Within r2SCAN+rVV10, layered hexagonal (held flat) AlN with In on 16.7% of the cation sites (clamped to the wurtzite phase's (0001) plane at +1% biaxial strain, one quasi-random Al40In8N48 cell) is found to have a crystal volume per cation-sublattice site of 20.37 Å³, a c/a ratio of 1.431 and a σ_in-plane, mean (+ tensile, − compressive) of -23.5 GPa. polar orthorhombic ZrO₂ (space group 29) with cation-site Bi at 6.25% and compensating O vacancies on 1.56% of the O sublattice (stress-free, single Zr₃₀Bi₂O₆₃ special quasirandom structure, collective polarization reversal through the nonpolar tetragonal intermediate) was studied in r2SCAN+rVV10, where its volume per cation at the transition state equals 34.47 Å³ and its calculated E_g (at the transition state) equals 2.74 eV. Within r2SCAN+rVV10, layered hexagonal AlN doped with 16.7 cat% Gd, held flat (epitaxially strained to the (0001) plane of the wurtzite phase at 0% biaxial strain, single Al₄₀Gd₈N₄₈ SQS) is found to have a crystal volume per cation-sublattice site of 21.50 Å³, a c/a ratio of 1.477 and a σ_in-plane, mean (+ tensile, − compressive) of -23.4 GPa. Ca/Ta co-substituted GaN in the layered hexagonal phase, kept flat, with cation-site fractions of 33.3% and 16.7%, respectively (fully relaxed Ga₂₄Ca₁₆Ta₈N₄₈ supercell, one special quasi-random structure) was studied in r2SCAN+rVV10, where its crystal volume per cation-sublattice site equals 26.36 Å³ and its c/a ratio equals 1.229. HfO₂ + 3.12 at.% Mn (cation basis), orthorhombic Pbca, antipolar, with 1.56% of O sites empty to balance the dopant charge (fully relaxed Hf₃₁MnO₆₃ supercell, one special quasi-random structure) was studied in r2SCAN+rVV10, where its crystal volume per cation-sublattice site equals 32.93 Å³ and its net spin magnetization per simulation cell (FM initial moments) equals 5 μ_B. Within r2SCAN+rVV10, layered hexagonal Al₀.₆₇Sc₀.₃₃N doped with 8.33 cat% Ga, held flat (epitaxially strained to the (0001) plane of the wurtzite phase at -2% biaxial strain, single Al₂₈Sc₁₆Ga₄N₄₈ SQS) is found to have a crystal volume per cation-sublattice site of 20.58 Å³, a c/a ratio of 1.449 and a σ_in-plane, mean (+ tensile, − compressive) of -38.7 GPa. wurtzite GaN with La on 33.3% of the cation sites ((0001) film at -3% biaxial strain, one quasi-random Ga32La16N48 cell) was studied in r2SCAN+rVV10, where its crystal volume per cation-sublattice site equals 27.52 Å³, its c/a ratio equals 1.724, its mean dimensionless internal parameter, u equals 0.3706 and its σ_in-plane, mean (+ tensile, − compressive) equals -5.0 GPa. Within r2SCAN+rVV10, t-HfO₂:Eu (P42/nmc) with 6.25% Eu on the cation sublattice and 1.56% charge-compensating V_O on the O sublattice (fully relaxed Hf₃₀Eu₂O₆₃ supercell, one special quasi-random structure) (remark: the tetragonal cell is distorted, and is tetragonal only on average) is found to have a crystal volume per cation-sublattice site of 33.40 Å³. Within r2SCAN+rVV10, wurtzite AlN with In on 8.33% of the cation sites ((0001) film at +1% biaxial strain, one quasi-random Al44In4N48 cell, uniform polarization reversal through the layered hexagonal structure) is found to have a volume per cation at the transition state of 19.42 Å³, an axial ratio c/a of the saddle-point configuration of 1.408 and a calculated E_g (at the transition state) of 3.43 eV. rs-GaN with 8.33 cation% Sc (fully relaxed Ga₄₄Sc₄N₄₈ supercell, one special quasi-random structure) was studied in r2SCAN+rVV10, where its crystal volume per cation-sublattice site equals 19.01 Å³. Within r2SCAN+rVV10, ZrO₂ in the polar orthorhombic Pca2_1 structure with Gd replacing 6.25% and Ga replacing 6.25% of the cations, charge-balanced by vacancies on 3.12% of the O sites (fully relaxed Zr₂₈Gd₂Ga₂O₆₂ supercell, one special quasi-random structure) is found to have a crystal volume per cation-sublattice site of 34.22 Å³ and a mean polar off-site displacement of the anion sublattice from fluorite of 0.241 Å. Within r2SCAN+rVV10, w-Al₀.₇₅Sc₀.₂₅N with 12.5% Ge and 4.17% compensating vacancies on the cation sublattice (zero stress, one Al₂₈Sc₁₂Ge₆N₄₈ SQS supercell, best unconstrained minimum-energy path found for switching 48 f.u.) is found to have a volume per cation at the transition state of 22.86 Å³, an axial ratio c/a of the saddle-point configuration of 1.532 and a calculated E_g (at the transition state) of 2.94 eV. polar orthorhombic (Pca21) HfO2 with Sn on 6.25% of the cation sites ((111) film at +2% biaxial strain, one quasi-random Hf30Sn2O64 cell) was studied in r2SCAN+rVV10, where its crystal volume per cation-sublattice site equals 33.92 Å³, its mean polar off-site displacement of the anion sublattice from fluorite equals 0.251 Å and its σ_in-plane, mean (+ tensile, − compressive) equals 6.2 GPa. wurtzite-structure AlN containing 6.25 at.% magnesium and 2.08 at.% tungsten relative to total cations (fully relaxed Al₄₄Mg₃WN₄₈ supercell, one special quasi-random structure) was studied in r2SCAN+rVV10, where its crystal volume per cation-sublattice site equals 21.14 Å³, its c/a ratio equals 1.593 and its mean dimensionless internal parameter, u equals 0.3832. Within r2SCAN+rVV10, Ce:HfO₂ in the antipolar Pbca phase, 6.25 cation% Ce (Hf₃₀Ce₂O₆₄ SQS supercell, one configuration, matched to the polar phase's (001) plane at -1% biaxial strain, own lowest-energy orientation) is found to have a crystal volume per cation-sublattice site of 33.11 Å³ and a σ_in-plane, mean (+ tensile, − compressive) of -3.3 GPa. Within r2SCAN+rVV10, t-ZrO₂:Ba (P42/nmc) with 6.25% Ba on the cation sublattice and 3.12% charge-compensating V_O on the O sublattice (Zr₃₀Ba₂O₆₂ SQS supercell, one configuration, matched to the polar phase's (111) plane at +2% biaxial strain, own lowest-energy orientation) (remark: the tetragonal cell is distorted, and is tetragonal only on average) is found to have a crystal volume per cation-sublattice site of 34.98 Å³ and a σ_in-plane, mean (+ tensile, − compressive) of 4.5 GPa.